{"formula": "corundum-type gallium(III) oxide", "case": "B(Ga), charge +4, B relaxed off the site", "xc": "DFT (PBEsol)", "remark": "rough, as an atom is too loosely held to be harmonic", "stretching force constant between B and O (the 6th nearest O among the neighbors of B and of its starting site) [eV/Å²]": 1.9}